Computed values

crystal	symmetry	method	result
Ag3Sn4	R-3m	DFT (PBEsol)	volume per atom 23.5 A^3/atom
Pb2Zn3Se4Te	R3m	r2SCAN meta-GGA	mass density 6.034 g/cm^3; mean nearest-neighbor separation 2.620 angstrom; lattice parameter a 4.111 angstrom; unit-cell parameter c 59.46 angstrom; average distance from the Pb site to its 4 nearest neighbors 3.033 angstrom
TiMnCoSn	F-43m	RPA@r2SCAN	ΔE_f -0.28 eV per atom
Hg3Zn2Te5	Imm2	PET-MAD-S 1.6 (machine-learned potential)	ΔE_f -0.36 eV per atom